{"compound": "Mg2InSbN4(230) surface", "space_group": "Pmn2_1", "method": "r2SCAN", "surface energy [J/m2]": 1.43}
{"compound": "BaMg3ZnTe5", "space_group": "P2_13", "method": "r2SCAN", "formation energy [eV/atom]": -1.11}
{"compound": "V3Se3I", "space_group": "P3m1", "method": "r2SCAN+D4", "shear modulus [GPa]": 22, "Young's modulus [GPa]": 55}
{"compound": "Zn(SH)2", "space_group": "Fdd2", "method": "r2SCAN", "shear modulus [GPa]": 11, "Young's modulus [GPa]": 26}
{"compound": "Ti4Ge2C3(01-18) surface", "space_group": "R-3m", "method": "r2SCAN", "surface energy [J/m2]": 1.59}
{"compound": "GaSiSe(0001) surface", "space_group": "R-3m", "method": "r2SCAN+rVV10", "surface energy [J/m2]": 0.13}
{"compound": "CsAgHfTe3", "space_group": "Cmcm", "method": "HSE06", "calculated least direct gap [eV]": 0.36}
{"compound": "YPd2In", "space_group": "I4/mmm", "method": "r2SCAN", "formation energy [eV/atom]": -0.83}
{"compound": "BaAl3Ge", "space_group": "P4/mmm", "method": "r2SCAN", "shear modulus [GPa]": 25, "Young's modulus [GPa]": 63}
{"compound": "LiY2CuSe4", "space_group": "P2_1/c", "method": "an optimally tuned hybrid (PBE-based, with a spin-orbit correction)", "calculated excess of the least direct gap over the band gap, by the optimally tuned hybrid [eV]": 0.00}
{"compound": "AgAu2TaTe4", "space_group": "P-42c", "method": "r2SCAN+rVV10", "formation energy [eV/atom]": -0.20}
{"compound": "TlCd3O(OH)4F3", "space_group": "P21", "method": "HSE06+D3", "calculated least direct gap [eV]": 2.67, "calculated band gap with spin-orbit coupling [eV]": 2.65, "density [g/cm³]": 6.31, "energy above competing phases [meV/atom]": 8}